* IrCu3 (P63/mmc): r²SCAN-L DOS within ~0.4 eV of E$_{F}$ 0.884 states/eV per atom
* CaIr2GaSi (P4/nmm), (100) surface, 6.2 Å film: r²SCAN+SOC E$_{vac}$ − E$_{F}$ 4.24 eV